CeRh3B2 [P6/mmm] | DFT-r2SCAN | shear modulus of elasticity: 106 GPa | Young's modulus E: 274 GPa